Calculated properties

- Ta4NiBeH [No. 23]: r²SCAN heat of formation -0.21 eV per atom
- caesium uranate [No. 139]: r²SCAN cell volume per atom 20.7 A^3/atom
- HfHCl [R-3m]: r2SCAN+rVV10 lowest plasma energy ħω_p over all polarisations 1.32 eV, α_sol (flat surface) 56 %, plasmonic quality factor −ε_1/ε_2 at 633 nm 0.00, R(633 nm) 35 %, visible light transmittance of a film 10 nm thick 59 %, polarised reflectance contrast ΔR at 633 nm 18 points
- inverse spinel magnesium gallium oxide [No. 74]: HSE calculated smallest valence-to-conduction band separation at the same k-point 4.55 eV
- AsOBr [No. 5]: r2SCAN+D4 cell volume per atom 24.1 A^3/atom
- Pt4SiH2 [No. 123]: GGA-PBEsol ρ_ph(300 K) along the most conductive axis 3.81 micro-ohm cm, electrical resistivity anisotropy ratio (max/min) 1.62, Ziman resistivity ρ_e-ph at T = 77 K 0.63 micro-ohm cm, temperature coefficient of the phonon-limited resistivity at room temperature 0.473 % per K, electron mean free time in the Drude model at room temperature 16.4 fs, DFT-PBEsol intraband plasma frequency 7.64 eV
- LaBN2 [No. 36]: DD-r2SCANH with spin-orbit coupling smallest vertical gap relative to the band gap E_g, both from DD-r2SCANH 0.12 eV
- KZr3C2O2 [No. 166], wavelength: 633, thickness: 10: GGA-PBEsol b* value 3, CIELAB chroma 18, α_sol (flat surface) 59 %, visible light transmittance of a film 10 nm thick 60 %, width of the photon-energy interval showing hyperbolic behaviour 0.91 eV, polarised reflectance contrast ΔR at 633 nm 9 points